[SOGGA11] Cd3HgSTe3 in P3m1: Debye characteristic temperature from elastic data = 152.0 K
[PBEsol] YTiAu2Ge2 in P3m1: Debye characteristic temperature from elastic data = 266.1 K
[HSE06] Ca2AlIn3O8 in Pm: Debye characteristic temperature from elastic data = 405.8 K
[HSE06] MgTi2Mo in P4/mmm: Debye characteristic temperature from elastic data = 278.5 K
[HSE06] Ti5Al2 in C2/m: Debye characteristic temperature from elastic data = 520.2 K
[SevenNet-l3i5 (machine-learned potential)] HfZrTi2Nb2N6 in Amm2: Debye characteristic temperature from elastic data = 554.3 K
[HSE06] Ba3Ag2Cd2As4 in P-3m1: Debye characteristic temperature from elastic data = 244.5 K
[PET-OMat-S (machine-learned potential)] BAl3P2Sb2 in Cm: Debye characteristic temperature from elastic data = 371.2 K
[AM05] Ba3SnS4 in Pmm2: Debye characteristic temperature from elastic data = 236.8 K
[PBEsol] AlB4N4P in R3m: Debye characteristic temperature from elastic data = 1195 K
[PBEsol] NaAsS2 in Pm: Debye characteristic temperature from elastic data = 243.1 K
[HSE06] RbIn2 in Imma: Debye characteristic temperature from elastic data = 142.2 K
[PBEsol] AlPtNiZn in I-4m2: Debye characteristic temperature from elastic data = 355.4 K
[LDA] Nb2Pb in I4/mmm: Debye characteristic temperature from elastic data = 331.6 K
[PBEsol] HfNiRhIn in F-43m: Debye characteristic temperature from elastic data = 264.0 K
[LDA] NaLiO2 in P63/mmc: Debye characteristic temperature from elastic data = 644.7 K
[PBEsol] TiRhPtAu in Pmmm: Debye characteristic temperature from elastic data = 369.5 K
[PBEsol] LiAgTaNbO6 in R3: Debye characteristic temperature from elastic data = 415.1 K
[PBEsol] Be3HgZn2Te6 in P3m1: Debye characteristic temperature from elastic data = 236.5 K
[PBEsol] Ga3ScO6 in R-3: Debye characteristic temperature from elastic data = 474.9 K
[PBEsol] MgZn3SeTe3 in R3m: Debye characteristic temperature from elastic data = 222.8 K
[PBEsol] Mg2Zn2TeS3 in Cm: Debye characteristic temperature from elastic data = 287.0 K
[PBEsol] K2AgCuTe2 in P-6m2: Debye characteristic temperature from elastic data = 205.7 K
[AM05] AgCu in P4/mmm: Debye characteristic temperature from elastic data = 289.4 K
[PBEsol] CaCdOSe in P63mc: Debye characteristic temperature from elastic data = 281.5 K
[r²SCAN] Hf3TiCN3 in Pmmm: Debye characteristic temperature from elastic data = 592.9 K
[PBEsol] TaIrCoAl in P4mm: Debye characteristic temperature from elastic data = 401.2 K
[PBEsol] Ga4B3Sb7 in R3m: Debye characteristic temperature from elastic data = 303.9 K
[PBEsol] HfTaNbC2 in Imm2: Debye characteristic temperature from elastic data = 482.9 K
[r²SCAN] Sr3Ca2ZnN3Cl3 in Cm: Debye characteristic temperature from elastic data = 362.8 K
[PBEsol] LuAlCO in R-3m: Debye characteristic temperature from elastic data = 553.7 K
[PBEsol] Cd2HgBeS4 in Pmm2: Debye characteristic temperature from elastic data = 246.3 K